compound & system & method & remark & result \\
\hline
Pd substituting for one Rh atom at a depth of 4.3 Å in Al/Rh-terminated RhAl(110) & - & rev-vdW-DF2 & this method missed its lab check on pure metals & formation energy of substitutional Pd on the Rh site (referenced to the elemental solids) 0.55 eV \\
germanium in place of an tungsten atom in amorphous W$_{2}$C & mean of the per-site values & PBEsol on r2SCAN geometries & not checked against measurements; a learned potential made the glass & energy of substitution with Ge and W chemical potentials taken from the bulk elements 1.02 eV \\
one palladium atom replacing a host atom 4.0 Å beneath the (111) face of ferromagnetic nickel & - & BEEF-vdW on rescaled rev-vdW-DF2 geometries & the same calculation in rev-vdW-DF2 missed its lab check on pure metals & substitution energy of Pd for Ni relative to solid Pd and ferromagnetic bulk Ni 0.28 eV \\
one Zr atom filling a monovacancy 4.5 Å beneath the Ti(0001) surface & - & rev-vdW-DF2 & this method missed its lab check on pure metals; magnetic, but relaxed without spin & formation energy of substitutional Zr on the Ti site (referenced to the elemental solids) 0.19 eV \\